First-principles data

the monoclinic AgNiPd2O6(001) surface in C2/m was studied in DFT-r2SCAN (remark: may be polar), where its surface energy equals 0.64 J/m².
The (0001) surface of Sc5Ge3N in P63/mcm was studied in DFT-r2SCAN, where its surface energy equals 1.46 J/m².